DFT results

crystal	system	functional	remark	result
N on O's site near the interface of amorphous SiO2 on amorphous InGaZnO4	6.3 Å into the amorphous InGaZnO4 from interface 2	DFT (r2SCAN)	one site in one model; the glass itself may hold the carrier; includes a wider rearrangement of the stack; an unsure charge correction; its depth differs with its charge; the same calculation in HSE06 missed its lab check	defect level (+5/+3) above E$_{V}$ of a-InGaZnO$_{4}$ 0.80 eV
a 6-atom W cluster on Si(111), with one CH3 on each top Si atom	lowest form found, unreacted with the surface	DFT (PBEsol)	the same calculation in r2SCAN+rVV10 missed its lab check; the intact adatom is only metastable; rests on an intact structure that is metastable against reacting with the surface	−E$_{form}$ per atom of the adsorbed cluster, relative to isolated adatoms (positive = stable) 5.21 eV; detachment energy of one atom to an isolated adatom 6.96 eV